Computed values

With r2SCAN, we obtain for Ba2CaLa (P4mm) (remark: metallic, and in good metals electrons carry most of the heat) a K/G of 1.38, a vl of 2.53 km/s, a transverse elastic wave velocity vt of 1.54 km/s, a mean sound velocity vm of 1.70 km/s, a ΘD of 134 K and a minimum lattice thermal conductivity of 0.22 W/mK.
Calculations on CoFe2Se4 (C2/m) with r2SCAN (remark: metallic, and in good metals electrons carry most of the heat) yield a K/G of 1.78, a vl of 2.99 km/s, a transverse elastic wave velocity vt of 1.69 km/s, a mean sound velocity vm of 1.88 km/s, a ΘD of 208 K and a minimum lattice thermal conductivity of 0.49 W/mK.
With r2SCAN, we obtain for Sc2Mo2C3 (C2/m) (remark: metallic, and in good metals electrons carry most of the heat) a K/G of 1.43, a vl of 7.48 km/s, a transverse elastic wave velocity vt of 4.50 km/s, a mean sound velocity vm of 4.98 km/s, a ΘD of 631 K and a minimum lattice thermal conductivity of 1.7 W/mK.
Calculations on Y4C2O (Imma) with r2SCAN (remark: metallic, and in good metals electrons carry most of the heat) yield a K/G of 1.50, a vl of 6.11 km/s, a transverse elastic wave velocity vt of 3.63 km/s, a mean sound velocity vm of 4.02 km/s, a ΘD of 454 K and a minimum lattice thermal conductivity of 1.1 W/mK.
With r2SCAN, we obtain for Cu2InGaS4 (I-42m) a K/G of 2.47, a vl of 5.18 km/s, a transverse elastic wave velocity vt of 2.65 km/s, a mean sound velocity vm of 2.97 km/s, a ΘD of 327 K and a minimum lattice thermal conductivity of 0.80 W/mK.
With r2SCAN, we obtain for Mn2Ir6B (Fm-3m) (remark: metallic, and in good metals electrons carry most of the heat) a K/G of 2.14, a vl of 5.04 km/s, a transverse elastic wave velocity vt of 2.70 km/s, a mean sound velocity vm of 3.02 km/s, a ΘD of 376 K and a minimum lattice thermal conductivity of 1.0 W/mK.
With r2SCAN, we obtain for Zr2CoCuSn2 (P3m1) (remark: metallic, and in good metals electrons carry most of the heat) a K/G of 1.66, a vl of 5.08 km/s, a transverse elastic wave velocity vt of 2.93 km/s, a mean sound velocity vm of 3.26 km/s, a ΘD of 366 K and a minimum lattice thermal conductivity of 0.87 W/mK.
With r2SCAN, we obtain for Y2NiPt3Ge4 (P-4m2) (remark: metallic, and in good metals electrons carry most of the heat) a K/G of 5.11, a vl of 4.14 km/s, a transverse elastic wave velocity vt of 1.63 km/s, a mean sound velocity vm of 1.85 km/s, a ΘD of 210 K and a minimum lattice thermal conductivity of 0.60 W/mK.
With r2SCAN, we obtain for BaCa2Cu2Ge2 (R-3m) (remark: metallic, and in good metals electrons carry most of the heat) a K/G of 1.60, a vl of 4.08 km/s, a transverse elastic wave velocity vt of 2.38 km/s, a mean sound velocity vm of 2.64 km/s, a ΘD of 271 K and a minimum lattice thermal conductivity of 0.58 W/mK.
With r2SCAN, we obtain for YSc5Ag4 (P4/mmm) (remark: metallic, and in good metals electrons carry most of the heat) a K/G of 2.25, a vl of 4.50 km/s, a transverse elastic wave velocity vt of 2.38 km/s, a mean sound velocity vm of 2.66 km/s, a ΘD of 284 K and a minimum lattice thermal conductivity of 0.66 W/mK.
With r2SCAN, we obtain for MnNiAs (Pnma) (remark: metallic, and in good metals electrons carry most of the heat) a K/G of 3.14, a vl of 4.87 km/s, a transverse elastic wave velocity vt of 2.30 km/s, a mean sound velocity vm of 2.59 km/s, a ΘD of 321 K and a minimum lattice thermal conductivity of 0.91 W/mK.
With r2SCAN, we obtain for HfIrPdZn (I-4m2) (remark: metallic, and in good metals electrons carry most of the heat) a K/G of 2.66, a vl of 4.53 km/s, a transverse elastic wave velocity vt of 2.27 km/s, a mean sound velocity vm of 2.54 km/s, a ΘD of 303 K and a minimum lattice thermal conductivity of 0.81 W/mK.
Calculations on Ti4Ta2Mo (P-1) with r2SCAN (remark: metallic, and in good metals electrons carry most of the heat) yield a K/G of 4.38, a vl of 4.63 km/s, a transverse elastic wave velocity vt of 1.94 km/s, a mean sound velocity vm of 2.19 km/s, a ΘD of 253 K and a minimum lattice thermal conductivity of 0.71 W/mK.
With r2SCAN, we obtain for SrPdGaSn (R3m) (remark: metallic, and in good metals electrons carry most of the heat) a K/G of 2.17, a vl of 3.89 km/s, a transverse elastic wave velocity vt of 2.08 km/s, a mean sound velocity vm of 2.33 km/s, a ΘD of 237 K and a minimum lattice thermal conductivity of 0.53 W/mK.
With r2SCAN, we obtain for Sr3CaMg (C2/m) (remark: metallic, and in good metals electrons carry most of the heat) a K/G of 2.26, a vl of 3.18 km/s, a transverse elastic wave velocity vt of 1.68 km/s, a mean sound velocity vm of 1.87 km/s, a ΘD of 156 K and a minimum lattice thermal conductivity of 0.28 W/mK.
Calculations on Fe2Pd9Au (P4/mmm) with r2SCAN (remark: metallic, and in good metals electrons carry most of the heat) yield a K/G of 2.99, a vl of 4.71 km/s, a transverse elastic wave velocity vt of 2.26 km/s, a mean sound velocity vm of 2.54 km/s, a ΘD of 309 K and a minimum lattice thermal conductivity of 0.85 W/mK.